Calculated properties

GGA-PBE run on Si3GeN4O2 (space group P1, triclinic) finished: atomic volume = 12.7 Å3/atom
GGA-PBEsol run on Co3Si(0001) (space group P6_3/mmc, hexagonal), 3.9 Å thin film finished: avg. NN distance rNN = 2.395 Å, film thickness (nucleus to nucleus) = 2.084 Å, shortest interatomic distance = 2.376 Å